Simulation summary

When the C-Ga pair (C_Al–Ga_Al) in alpha-Al2O3 (charge +2, spin 1/2, about C1 symmetry, nucleus: Al with 6 O at 1.83 to 1.97 Å, 1.86 Å from the atom with the most spin) is calculated with PBEsol on HSE06 geometries (remark: the isotropic part lacks core polarization), the ²⁷Al isotropic hyperfine coupling constant is -19.9 MHz and the axial part b of the aluminum-27 hyperfine interaction (A∥ = A_iso + 2b) is 0.80 MHz.
When the C-O pair (C_N–O_N) in 2H-AlN (charge -1, spin 1/2, about Cs symmetry, nucleus: Al with 3 N at 1.90 to 1.95 Å and 1 O at 2.02 Å, with the most spin, mean of 2 alike) is calculated with DD-PBE0 on HSE06 geometries (remark: this charge is never the stable one; the isotropic part lacks core polarization), the ²⁷Al isotropic hyperfine coupling constant is 213 MHz and the axial part b of the aluminum-27 hyperfine interaction (A∥ = A_iso + 2b) is 18.1 MHz.